First-principles data

crystal & space group & functional & result \\
\hline
Zr2Cu2Zn15 & R-3m & r2SCAN & mean Bader charge on zirconium atoms 1.48 e; mean Bader charge on copper atoms -0.26 e; mean Bader charge on zinc atoms -0.16 e \\
Eu2Si2O7 & P21/c & r2SCAN & mean Bader charge on europium atoms 2.19 e; mean Bader charge on silicon atoms 3.31 e; mean Bader charge on oxygen atoms -1.57 e \\
double perovskite Ca2FeOsO6 & P21/c & r2SCAN+U & mean Bader charge on calcium atoms 1.61 e; mean Bader charge on iron atoms 1.91 e; mean Bader charge on osmium atoms 2.34 e; mean Bader charge on oxygen atoms -1.24 e \\
Rh$_{2}$Cs$_{3}$O$_{6}$ & R-3, rhombohedral & r2SCAN & mean Bader charge on cesium atoms 0.87 e; mean Bader charge on rhodium atoms 1.63 e; mean Bader charge on oxygen atoms -0.98 e \\
NaCaRhH6 & F-43m & r2SCAN & mean Bader charge on sodium atoms 0.85 e; mean Bader charge on calcium atoms 1.55 e; mean Bader charge on rhodium atoms 0.00 e; mean Bader charge on hydrogen atoms -0.40 e \\
Al$_{4}$CuSc$_{5}$ & P4/mmm, tetragonal & r2SCAN & mean Bader charge on scandium atoms 1.32 e; mean Bader charge on copper atoms -1.43 e; mean Bader charge on aluminum atoms -1.29 e \\
Ni$_{2}$ZnIn & Fm$\bar{3}$m, #225 & r2SCAN & mean Bader charge on nickel atoms -0.31 e; mean Bader charge on zinc atoms 0.22 e; mean Bader charge on indium atoms 0.39 e \\
InTl$_{3}$Li$_{2}$I$_{6}$ & C2/m, monoclinic & r2SCAN+rVV10 & mean Bader charge on lithium atoms 0.92 e; mean Bader charge on thallium atoms 0.58 e; mean Bader charge on indium atoms 0.62 e; mean Bader charge on iodine atoms -0.70 e \\
AlLiB$_{2}$O$_{5}$ & C2/c, monoclinic & r2SCAN & mean Bader charge on lithium atoms 0.91 e; mean Bader charge on aluminum atoms 2.58 e; mean Bader charge on boron atoms 2.43 e; mean Bader charge on oxygen atoms -1.67 e \\
Cu2FeSiSe4 & I-42m & r2SCAN & mean Bader charge on copper atoms 0.43 e; mean Bader charge on iron atoms 0.94 e; mean Bader charge on silicon atoms 2.04 e; mean Bader charge on selenium atoms -0.96 e \\
Cu$_{4}$RbS$_{3}$ & P4/mmm, tetragonal & r2SCAN & mean Bader charge on rubidium atoms 0.81 e; mean Bader charge on copper atoms 0.52 e; mean Bader charge on sulfur atoms -0.96 e \\
Ca$_{2}$Sr$_{3}$Sb$_{3}$ & P6$_{3}$/mcm, hexagonal & r2SCAN+rVV10 & mean Bader charge on strontium atoms 1.28 e; mean Bader charge on calcium atoms 1.38 e; mean Bader charge on antimony atoms -2.08 e \\
VBa$_{2}$N$_{3}$ & Cmcm, orthorhombic & r2SCAN & mean Bader charge on barium atoms 1.41 e; mean Bader charge on vanadium atoms 1.90 e; mean Bader charge on nitrogen atoms -1.58 e \\
AgMgLa$_{3}$ & Cmcm, orthorhombic & r2SCAN & mean Bader charge on lanthanum atoms 0.65 e; mean Bader charge on magnesium atoms -0.47 e; mean Bader charge on silver atoms -1.49 e \\
Sr$_{6}$TeSe$_{2}$S$_{3}$ & C2/m, monoclinic & r2SCAN+rVV10 & mean Bader charge on strontium atoms 1.51 e; mean Bader charge on tellurium atoms -1.44 e; mean Bader charge on selenium atoms -1.50 e; mean Bader charge on sulfur atoms -1.54 e \\
HfMnZn4 & F-43m & r2SCAN & mean Bader charge on hafnium atoms 1.32 e; mean Bader charge on manganese atoms 0.23 e; mean Bader charge on zinc atoms -0.39 e \\
C$_{15}$H$_{13}$BrN$_{2}$O & P2$_{1}$, monoclinic & r2SCAN+rVV10 & mean Bader charge on carbon atoms 0.15 e; mean Bader charge on hydrogen atoms 0.13 e; mean Bader charge on oxygen atoms -1.26 e; mean Bader charge on nitrogen atoms -1.31 e; mean Bader charge on bromine atoms -0.09 e \\
MoSc$_{2}$Na$_{3}$O$_{6}$ & C2/m, monoclinic & r2SCAN+U & mean Bader charge on sodium atoms 0.86 e; mean Bader charge on scandium atoms 2.05 e; mean Bader charge on molybdenum atoms 1.85 e; mean Bader charge on oxygen atoms -1.42 e \\
ordered Na$_{0.5}$Li$_{0.5}$InTe$_{2}$ & I-4, tetragonal & r2SCAN+rVV10 & mean Bader charge on sodium atoms 0.83 e; mean Bader charge on lithium atoms 0.88 e; mean Bader charge on indium atoms 0.86 e; mean Bader charge on tellurium atoms -0.86 e \\
AuCu$_{4}$Nd & F-43m, cubic & r2SCAN & mean Bader charge on neodymium atoms 1.51 e; mean Bader charge on copper atoms -0.17 e; mean Bader charge on gold atoms -0.82 e \\
NbP$_{2}$O$_{7}$ & P2$_{1}$, monoclinic & r2SCAN & mean Bader charge on niobium atoms 2.66 e; mean Bader charge on phosphorus atoms 3.90 e; mean Bader charge on oxygen atoms -1.49 e \\
In$_{2}$Pd$_{9}$Ca & P4/mmm, tetragonal & r2SCAN & mean Bader charge on calcium atoms 1.33 e; mean Bader charge on palladium atoms -0.34 e; mean Bader charge on indium atoms 0.86 e \\
LaPt3S4 & Pm-3n & r2SCAN & mean Bader charge on lanthanum atoms 1.91 e; mean Bader charge on platinum atoms 0.18 e; mean Bader charge on sulfur atoms -0.61 e \\
CoMo$_{3}$Zr$_{2}$ & P6$_{3}$/mmc, hexagonal & r2SCAN & mean Bader charge on zirconium atoms 1.40 e; mean Bader charge on molybdenum atoms -0.65 e; mean Bader charge on cobalt atoms -0.87 e \\
C$_{10}$H$_{17}$N$_{5}$O$_{5}$ & P2$_{1}$, monoclinic & r2SCAN+rVV10 & mean Bader charge on carbon atoms 0.78 e; mean Bader charge on hydrogen atoms 0.30 e; mean Bader charge on oxygen atoms -1.28 e; mean Bader charge on nitrogen atoms -1.30 e \\
FeMg$_{2}$Ge$_{2}$ & C2/m, monoclinic & r2SCAN & mean Bader charge on magnesium atoms 1.59 e; mean Bader charge on iron atoms -0.26 e; mean Bader charge on germanium atoms -1.46 e \\
MnRb$_{2}$I$_{6}$ & Fm-3m, cubic & r2SCAN+U+rVV10 & mean Bader charge on rubidium atoms 0.85 e; mean Bader charge on manganese atoms 1.18 e; mean Bader charge on iodine atoms -0.48 e \\
RhScAs & P-62m, hexagonal & r2SCAN & mean Bader charge on scandium atoms 1.59 e; mean Bader charge on rhodium atoms -0.66 e; mean Bader charge on arsenic atoms -0.93 e \\
Ga$_{2}$RuTh & P2$_{1}$/m, monoclinic & r2SCAN & mean Bader charge on thorium atoms 1.56 e; mean Bader charge on ruthenium atoms -1.10 e; mean Bader charge on gallium atoms -0.23 e \\
Hf$_{4}$BaN$_{6}$ & Cmcm, orthorhombic & r2SCAN & mean Bader charge on barium atoms 1.40 e; mean Bader charge on hafnium atoms 2.36 e; mean Bader charge on nitrogen atoms -1.81 e \\
Ru$_{5}$Ti$_{4}$Mg & P4/mmm, tetragonal & r2SCAN & mean Bader charge on magnesium atoms 1.57 e; mean Bader charge on titanium atoms 1.44 e; mean Bader charge on ruthenium atoms -1.46 e \\
MgPtIn & P-62m & r2SCAN & mean Bader charge on magnesium atoms 1.61 e; mean Bader charge on platinum atoms -1.90 e; mean Bader charge on indium atoms 0.30 e \\